DFT-r2SCAN predicts that a (110) slab of orthorhombic AlLa₃O₆ (Cmc2₁, orthorhombic) (outermost layer O, subsurface La and O) has an energy of occupied surface states above the valence band maximum of 0.23 eV, an empty surface state depth below EC of 0.91 eV and a directionally averaged tensile surface stress of 0.1 N/m.
DFT-r2SCAN predicts that a (110) slab of tetragonal potassium hexafluoroniobate (KNbF₆) (P4₂/mcm, tetragonal) (outermost layer F, subsurface 2 F) has an energy of occupied surface states above the valence band maximum of 0.13 eV and a directionally averaged tensile surface stress of 0.3 N/m.
DFT-r2SCAN gives the (100) surface of BiInO3 (Pna21) (ending in O over O and Bi) an energy of occupied surface states above the valence band maximum of 0.13 eV, an empty surface state depth below EC of 0.41 eV and a directionally averaged tensile surface stress of 1.5 N/m.
DFT-r2SCAN predicts that a (100) slab of tetragonal SnCaO₂S (P4mm, tetragonal) (outermost layer half a plane of SnOS, subsurface CaO) has an energy of occupied surface states above the valence band maximum of 0.52 eV and a directionally averaged tensile surface stress of 0.7 N/m.
DFT-r2SCAN gives a (001) slab of monoclinic Ta₃GdO₉ (P2₁/m, monoclinic) (outermost layer 2 O, subsurface Gd) an energy of occupied surface states above the valence band maximum of 0.50 eV and a directionally averaged tensile surface stress of -1.9 N/m.
r²SCAN+rVV10 gives a (010) slab of monoclinic BiKP₂S₇ (P2₁/c, monoclinic) (outermost layer S, subsurface KS) an energy of occupied surface states above the valence band maximum of 0.15 eV and a directionally averaged tensile surface stress of 0.0 N/m.
r²SCAN+U predicts that a (001) slab of orthorhombic Mo₂MgO₅ (Cmcm, orthorhombic) (outermost layer O, subsurface Mo) has an energy of occupied surface states above the valence band maximum of 0.13 eV and a directionally averaged tensile surface stress of 0.1 N/m.
r²SCAN+rVV10 gives a (001) slab of orthorhombic cesium tetrachloroaluminate (CsAlCl₄) (Pnma, orthorhombic) (outermost layer Cl, subsurface Cl and CsCl₂) an energy of occupied surface states above the valence band maximum of 0.17 eV and a directionally averaged tensile surface stress of 0.1 N/m.
r²SCAN+U gives a (110) slab of tetragonal Mn₂ZnF₆ (P4₂/mnm, tetragonal) (outermost layer 3 F, subsurface Zn₂Mn₄F₆) an energy of occupied surface states above the valence band maximum of 0.53 eV and a directionally averaged tensile surface stress of 0.4 N/m.
DFT-r2SCAN predicts that a (110) slab of β-lithium orthotantalate (outermost layer Li₂O₂, subsurface Li) has an energy of occupied surface states above the valence band maximum of 0.33 eV, an empty surface state depth below EC of 0.13 eV and a directionally averaged tensile surface stress of -0.8 N/m.
r²SCAN+U predicts that a (100) slab of Tutton salt Rb₂Ni(SeO₄)₂·6H₂O (outermost layer O, subsurface O and RbH₃) has an energy of occupied surface states above the valence band maximum of 0.20 eV and a directionally averaged tensile surface stress of 0.3 N/m.
DFT-r2SCAN predicts that a (100) slab of monoclinic zirconium nitride fluoride (ZrNF) (P2₁/c, monoclinic) (outermost layer F, subsurface Zr) has an energy of occupied surface states above the valence band maximum of 0.18 eV and a directionally averaged tensile surface stress of 1.1 N/m.
DFT-r2SCAN predicts that the (10-10) surface of BaCaCr2O8 (P-3m1) (ending in O (out of CrO2) over CrO (out of CrO2) and 2 O) has an energy of occupied surface states above the valence band maximum of 0.76 eV and a directionally averaged tensile surface stress of -0.4 N/m.
r²SCAN+U gives a (11-2) slab of triclinic CoNa₃O₃ (P-1, triclinic) (outermost layer Na, subsurface O) an energy of occupied surface states above the valence band maximum of 0.34 eV and a directionally averaged tensile surface stress of 0.3 N/m.
r²SCAN+rVV10 predicts that a (100) slab of monoclinic ScSr₃Sb₃ (P2₁/c, monoclinic) (outermost layer SrSb, subsurface Sr) has an energy of occupied surface states above the valence band maximum of 0.10 eV and a directionally averaged tensile surface stress of 0.4 N/m.
r²SCAN+rVV10 predicts that the (21-30) surface of CsMgBr3 (P63/mmc) (ending in half a plane of Br over Br (out of CsBr), Cs (out of CsBr), half a plane of Br and 2 Mg) has an energy of occupied surface states above the valence band maximum of 0.38 eV and a directionally averaged tensile surface stress of -0.1 N/m.
DFT-r2SCAN predicts that the (101) surface of K2H7P3O9 (P-1) (ending in HO (out of HO3) over half a plane of H, PO, H, 2 O, half a plane of H, 2 O (out of HO3) and K) has an energy of occupied surface states above the valence band maximum of 0.46 eV, an empty surface state depth below EC of 0.39 eV and a directionally averaged tensile surface stress of 0.0 N/m.
DFT-r2SCAN predicts that a (110) slab of orthorhombic IrGaS (Pmn2₁, orthorhombic) (outermost layer GaS, subsurface Ir) has an energy of occupied surface states above the valence band maximum of 0.21 eV, an empty surface state depth below EC of 0.50 eV and a directionally averaged tensile surface stress of 1.3 N/m.
r²SCAN+rVV10 predicts that a (001) slab of tetragonal BiCaS₂F (P4/nmm, tetragonal) (outermost layer S, subsurface Bi) has an energy of occupied surface states above the valence band maximum of 0.10 eV and a directionally averaged tensile surface stress of 0.2 N/m.
r²SCAN+rVV10 gives a (011) slab of orthorhombic Mn₃Cs₂Te₄ (Ibam, orthorhombic) (outermost layer Mn, subsurface Te) an energy of occupied surface states above the valence band maximum of 0.75 eV and a directionally averaged tensile surface stress of 0.0 N/m.
r²SCAN+rVV10 gives the (100) surface of Cs2PdH4 (P42/mnm) (ending in H over Cs2PdH2) an energy of occupied surface states above the valence band maximum of 0.29 eV and a directionally averaged tensile surface stress of 0.1 N/m.
DFT-r2SCAN predicts that a (001) slab of dolerophanite (copper oxysulfate) (outermost layer O, subsurface S) has an energy of occupied surface states above the valence band maximum of 0.14 eV and a directionally averaged tensile surface stress of 0.0 N/m.
DFT-r2SCAN predicts that the (100) surface of Ag2ZnSiO4 (I-4) (ending in O over O and Ag2ZnSi) has an energy of occupied surface states above the valence band maximum of 0.20 eV and a directionally averaged tensile surface stress of 0.4 N/m.
DFT-r2SCAN predicts that a (010) slab of monoclinic P₂Te₂O₉ (Cc, monoclinic) (outermost layer O, subsurface Te) has an energy of occupied surface states above the valence band maximum of 0.44 eV, an empty surface state depth below EC of 0.80 eV and a directionally averaged tensile surface stress of 0.1 N/m.
DFT-r2SCAN predicts that a (0001) slab of rhombohedral MgBa₂B₆O₁₂ (R-3, rhombohedral) (outermost layer Ba, subsurface B₃O₆) has an energy of occupied surface states above the valence band maximum of 0.18 eV and a directionally averaged tensile surface stress of 0.3 N/m.
r²SCAN+U+rVV10 predicts that the (11-20) surface of CsNiCl3 (P63/mmc) (ending in Cl over CsNiCl) has an energy of occupied surface states above the valence band maximum of 0.56 eV and a directionally averaged tensile surface stress of -0.1 N/m.
DFT-r2SCAN gives a (010) slab of orthorhombic magnesium orthovanadate (Mg₃V₂O₈) (Cmce, orthorhombic) (outermost layer half a plane of MgO₂, subsurface VO₂) an energy of occupied surface states above the valence band maximum of 0.87 eV, an empty surface state depth below EC of 0.13 eV and a directionally averaged tensile surface stress of -2.0 N/m.
DFT-r2SCAN predicts that a (110) slab of monoclinic AgRhS₂O₈ (C2/m, monoclinic) (outermost layer half a plane of O, subsurface S, half a plane of O and 2 O) has an energy of occupied surface states above the valence band maximum of 0.42 eV, an empty surface state depth below EC of 0.44 eV and a directionally averaged tensile surface stress of 0.5 N/m.
DFT-r2SCAN predicts that the (001) surface of SrMgB2O5 (P21/c) (ending in O over Sr) has an energy of occupied surface states above the valence band maximum of 0.54 eV, an empty surface state depth below EC of 0.42 eV and a directionally averaged tensile surface stress of 1.4 N/m.
DFT-r2SCAN predicts that a (101) slab of tetragonal PtLa₂O₂ (I4/mmm, tetragonal) (outermost layer La, subsurface O) has an energy of occupied surface states above the valence band maximum of 0.11 eV, an empty surface state depth below EC of 0.31 eV and a directionally averaged tensile surface stress of 0.6 N/m.
DFT-r2SCAN gives a (10-10) slab of aluminum nitride (AlN) (outermost layer AlN, subsurface AlN) an energy of occupied surface states above the valence band maximum of 0.39 eV, an empty surface state depth below EC of 1.20 eV and a directionally averaged tensile surface stress of -1.9 N/m.
DFT-r2SCAN predicts that a (110) slab of orthorhombic Ge₂ON₂ (Cmc2₁, orthorhombic) (outermost layer GeN, subsurface O) has an energy of occupied surface states above the valence band maximum of 0.48 eV, an empty surface state depth below EC of 0.20 eV and a directionally averaged tensile surface stress of -1.0 N/m.